DFT results

crystal; case; theory; remark; result
dissociative electron attachment to gas-phase MoBr(CO)4 producing MoBr(CO)3⁻ and CO; -; B2GP-PLYP-D3(BJ)//ωB97X-D3(BJ); not checked against measurements; thermodynamic threshold (T = 0 K) -2.59 eV
the reaction O2* → 2 O* on Ru(0001) precovered with 1.3 chd per nm²; 1.59 nm² cell, chd: 1,3-cyclohexadiene; harmonic transition-state theory on rev-vdW-DF2; "this method missed its lab check on clean surfaces' barriers; the search may have missed a lower arrangement of the layer; the saddle is mainly another motion than the bond's breaking"; log10 kb (s⁻¹ per site, unit coverages) at 300 °C -19.3